Simulation summary

crystal & case & method & remark & result \\
\hline
Si(100)-(2×1), with one OH and one H on each dimer, and every OH on the same side of the row & band of the rock of CH2 bonded to C and N (mixed with the rock of CH3 bonded to C; the lower in wavenumber of 2 such; 3 modes per cell) at the reacting site after the step O-H* + Hf(NEtMe)4 → O-Hf(NEtMe)3* + HNEtMe, 1.2 nm² cell & PBEsol & not checked against measurements; the product may have lower forms; rough, from few k-points & infrared intensity (per cell, summed over both in-plane directions) 4.2 km/mol \\
(101)-oriented alpha-cristobalite SiO2 with 4.9 Q3 Si-OH surface sites per nm² & band of the bend of OH bonded to Si (the lower in wavenumber of 2 such; one mode per cell) at the reacting site before the step O-H* + Si(nPr)(OMe)3 → O-Si(nPr)(OMe)2* + MeOH, 1.6 nm² cell & PBEsol & not checked against measurements & infrared intensity (per cell, field normal to the surface) 150 km/mol \\